Calculated properties

Na2BaSnS4 (sodium barium tin sulfide) (I-42m)
functional: a learned potential, harmonic, on a structure that the potential relaxed and DFT didn't
lowest phonon among the waves that double the cell (negative if imaginary) by a learned potential: -29 cm⁻¹
most imaginary phonon (negative, or 0 if there is none) by a learned potential: -29 cm⁻¹